Simulation summary

crystal & case & theory & effective coordination number of Nd & mean bond length of Nd [Å] & effective coordination number of Zr & mean bond length of Zr [Å] & effective coordination number of O & mean bond length of O [Å] \\
\hline
polar orthorhombic (Pca21) ZrO₂ with Nd on 6.25% of the cation sites and compensating vacancies on 1.56% of the O sites & (111) film, -2% biaxial strain, one Zr₃₀Nd₂O₆₃ SQS & r2SCAN+rVV10 & 6.9 & 2.360 & 6.6 & 2.130 & 3.3 & 2.135 \\